DFT results

When Hf2TiSiO8 [P2] is calculated with LDA (remark: doubtful: it includes the strain energy of another functional's geometry), the energy of mixing from HfTiO4 and HfSiO4 in the P2/c structure is -6.333 meV/atom.